ωB97M-V//ωB97X-D3(BJ) run on the gas-phase ligand exchange Ru(CH3)Cp(CO)2 + SiH3N(CH3)2 → Ru(N(CH3)2)Cp(CO)2 + SiH3CH3 (remark: not checked against measurements) finished: enthalpy change from reactants to products at 298 K = 64.5 kJ/mol, Gibbs free energy of reaction at 100 °C and 1 bar = 73.2 kJ/mol, Gibbs free energy of reaction at 200 °C and 1 bar = 75.7 kJ/mol, Gibbs free energy of reaction at 300 °C and 1 bar = 78.2 kJ/mol, Gibbs free energy of reaction at 400 °C and 1 bar = 80.7 kJ/mol
r2SCAN meta-GGA run on Pca2₁ ZrO₂ with 6.25% Ce on the cation sites, (001) film, +2% biaxial strain, Zr₃₀Ce₂O₆₄ SQS cell, homogeneous polarization switching via Pbcm with O crossing the cation planes (remark: not checked against measurements) finished: ferroelectric switching barrier = 157.5 meV per formula unit, energy of the polarization-reversed state with respect to the starting state, for a fixed dopant arrangement = -0.1 meV per formula unit, ferroelectric polarization Ps along c, half of the total reversal 2P_s = 74.0 μC/cm2
rev-vdW-DF2 run on bare Cu(110), ordered monolayer of the thiol C12H26S (R-SH → RS* + ½ H2, R = dodecyl), 3.72 molecules per nm², 1 per cell (remark: this kind of calculation missed its lab check; without the metal adatoms that real thiolates bind; such tilts were far too large) finished: angle between the chain axis and the surface normal = 50 °
DFT (PBEsol) run on α-cristobalite SiO₂(101) with a single-silanol density of 4.9 nm⁻², band of the C-C stretch of CH3 bonded to C (one mode per cell) at the reacting site after the step O-SiMe3* + ZnEt2 → O-ZnEt* + SiMe3Et (earlier: SiMe3(NMe2) binds at O-H and loses NMe2 as HNMe2), simulation cell of 1.6 nm² (remark: such values missed their lab check in r2SCAN+rVV10; the product may have lower forms) finished: ν̃_harm = 1017 1/cm
r2SCAN+rVV10 run on NF3 adsorbed on bare monoclinic HfO2(001), coverage 0.95 per nm², intact (remark: not checked against measurements; the surface is metastable, as it has a lower form; at best metastable, as a reacted form is lower in r2SCAN+rVV10) finished: ΔE_ads (negative means binding) = -0.51 eV
transition-state theory with Eckart tunneling on PBE0-D3(BJ)//ωB97X-D3(BJ) run on gas-phase silylation Pt(MeCp)(CH3)3 + Si2Cl6 → Pt(SiCl3)(MeCp)(CH3)2 + SiCl3CH3 (remark: not checked against measurements; part of the path wasn't followed, so the barrier may be higher; a far lower saddle may exist) finished: log10 k at 100 °C (high-pressure limit, k in cm³ molecule⁻¹ s⁻¹) = -44.6, log10 k at 200 °C (high-pressure limit, k in cm³ molecule⁻¹ s⁻¹) = -38.7, log10 k at 300 °C (high-pressure limit, k in cm³ molecule⁻¹ s⁻¹) = -34.8, log10 k at 400 °C (high-pressure limit, k in cm³ molecule⁻¹ s⁻¹) = -32.1
HSE06 hybrid DFT run on theta-Al₂O₃, pair made of Si incorporated on the Al sublattice and Mg incorporated on the Al sublattice, net charge -1, electron spin 1/2, host Al sites with 4 bonds to O averaging 1.77 Å and 6 averaging 1.93 Å, symmetry close to C1 (remark: this charge is never the stable one) finished: total spin population on the Al atoms = 0.21 electrons, total spin population on the Mg atoms = 0.00 electrons, total spin population on the O atoms = 0.41 electrons, total spin population on the Si atoms = 0.38 electrons
HSE06-D3//r2SCAN+rVV10 run on SiH₂I₂ adsorbed on chlorinated rutile TiO₂(110) with 2.6 terminal and 2.6 bridging Cl per nm², molecular adsorption, coverage 0.87 nm⁻² (remark: not checked against measurements; depends on the slab's thickness) finished: ΔE_ads (negative means binding) = -1.16 eV
harmonic transition-state theory on rev-vdW-DF2 run on elementary step Mo(C₆H₆)* → Mo* + C₆H₆* over the (321) facet of molybdenum with oxygen preadsorbed at 16.2 atoms nm⁻², A = 1.11 nm² (remark: this method missed its lab check on clean surfaces' barriers; an adsorbed state may be short-lived; the surface itself rearranges; the layer rearranges into a higher form than its reference, and a lower one may exist; a lower path may have been missed; only an estimate, as no saddle converged) finished: log₁₀ of the forward rate constant kf (s⁻¹) at 200 °C = -6.7, log₁₀ of the forward rate constant kf (s⁻¹) at 300 °C = -3.2, log₁₀ of the forward rate constant kf (s⁻¹) at 400 °C = -0.8
r2SCAN on HSE06 geometries run on wurtzite GaN, pair made of Si incorporated on the Ga sublattice and Fe incorporated on the Ga sublattice, charge +1, spin 5/2, about C1 symmetry, nucleus: Ga with 4 N at 1.94 to 1.96 Å, 3.2 Å from the atom with the most spin (remark: the isotropic part lacks core polarization; in a test radical the isotropic part was over 25% off the all-electron value) finished: Fermi contact term for ⁶⁹Ga = 6.92 MHz, dipolar hyperfine coupling T(⁶⁹Ga) (A∥ = A_iso + 2T) = 1.11 MHz
rev-vdW-DF2 run on Si(100)-(2×1), with one NH2 and one H on each dimer, and every NH2 on the same side of the row, band of the wag of NH2 bonded to Si (the lower in wavenumber of 2 such; one mode per cell) at the reacting site after the step N-H* + SiMe3(NMe2) → N-SiMe3* + HNMe2, 1.2 nm² cell (remark: the product may have lower forms) finished: ν̃_harm = 550 1/cm
transition-state theory on r2SCAN+rVV10 run on otherwise H-covered 4H-SiC(11-20), reaction CH3* + H* → CH2* + H2(g) (elimination from an adsorbed fragment; the group's H leaves with the other site's H) at two bonded surface atoms (Si-CH3 and C-H), 1.07 nm² cell (remark: not checked against measurements) finished: log₁₀[k(1100 °C)/s⁻¹] for the barrier-crossing step = -0.9, log₁₀[k(1350 °C)/s⁻¹] for the barrier-crossing step = 1.5, log₁₀[k(1600 °C)/s⁻¹] for the barrier-crossing step = 3.3
HSE06 hybrid DFT run on H_i in the interfacial region of HfO₂ on Si(001), 0.8 Å into the amorphous HfO2 from interface 2, the lower (001) face of Si against HfO2, bonded to 1 O at charge +1, bonded to 2 Hf at charge -1 (remark: one site in one model; its rebonding leaves an atom further out short of a bond; its depth differs with its charge; this method missed its lab check) finished: effective correlation energy U_eff at charge state 0 = -2.47 eV
harmonic transition-state theory on optB88-vdW//rev-vdW-DF2 run on step in which adsorbed RhCl(PF₃)₂ and adsorbed B react to give adsorbed Rh(PF₃)₂ and adsorbed BCl on Rh(100) (remark: the same calculation in rev-vdW-DF2 missed its lab check on barriers; a ligand is bound by another atom than usual; the barrier may be far too high, as the path may not begin at the reactant's lowest pose) finished: log10 of the reverse rate constant in s⁻¹ at 300 °C, per site at unit coverages = 7.9
r2SCAN+rVV10 run on amorphous SrTiO3, reaction Ti-O + NH3 → Ti-NH2 + H-O of one molecule with one Ti-O bond, at one 1.83 Å bond picked as typical, with the attacked Ti bonded to 5 O, and the leaving O to 2 Ti and 2 Sr at angles of 90°, 94° and 129° to the bond (remark: this method missed its lab check on reaction energies; a learned potential made the glass; other bonds change too; the search is unsure in glasses with a metal; the attacked bond doesn't fully break) finished: free energy change of the reaction at 25 °C with every gaseous species at 1 bar = 1.56 eV, free energy change of the reaction at 400 °C with every gaseous species at 1 bar = 2.21 eV, free energy change of the reaction at 900 °C with every gaseous species at 1 bar = 3.02 eV
r2SCAN+rVV10//rev-vdW-DF2 run on *HCOOH → *HCOO + *H on CH₂CHCHCH₂*-precovered Ru(0001), 2.0 CH₂CHCHCH₂* nm⁻², A = 1.02 nm² (remark: the same calculation in rev-vdW-DF2 missed its lab check on clean surfaces' barriers) finished: activation energy from the adsorbed reactant = 0.11 eV, reverse activation barrier from the separately adsorbed products = 1.29 eV, transition-state energy relative to that on the clean surface, both referenced to the gas phase = -0.17 eV